Computed values

Within r2SCAN, a (100) slab of V5Pd [C2/m] (4.4 Å film) (remark: doubtful) is found to have a density of states within about 0.2 eV of the Fermi level of 1.107 states/eV per atom, a spin polarisation near the Fermi level of 49.36 % and a largest spin moment on one atom of 1.990 μB. Within HSE06, a (11-20) slab of Mg2Pd3Sn3 [P63/mcm] (7.9 Å film) (remark: doubtful) is found to have a density of states within about 0.2 eV of the Fermi level of 0.417 states/eV per atom. NpOI [P4/nmm] was studied in r2SCAN+D3(BJ) (remark: doubtful), where its density of states within about 0.2 eV of the Fermi level equals 1.013 states/eV per atom and its spin polarisation near the Fermi level equals 100 %. Within r2SCAN, a (100) slab of CaCo2BP [I4mm] (5.4 Å film) is found to have a density of states within about 0.2 eV of the Fermi level of 0.552 states/eV per atom. Within r2SCAN, a (100) slab of SrMg2Sn2 [P4/nmm] (4.7 Å film) (remark: doubtful) is found to have a density of states within about 0.2 eV of the Fermi level of 0.300 states/eV per atom. Within r2SCAN, the (110) surface of Ti2MoMn3 [P4/mmm] (6.2 Å film) (remark: doubtful) is found to have a density of states within about 0.2 eV of the Fermi level of 1.020 states/eV per atom, a spin polarisation near the Fermi level of -8.07 % and a largest spin moment on one atom of 3.154 μB. CrNi5 [P4/mmm] was studied in r2SCAN, where its density of states within about 0.2 eV of the Fermi level equals 1.152 states/eV per atom, its spin polarisation near the Fermi level equals -40.15 % and its largest spin moment on one atom equals 0.765 μB. Within HSE06, Ta3Pt4 [I4/mmm] is found to have a density of states within about 0.2 eV of the Fermi level of 0.341 states/eV per atom.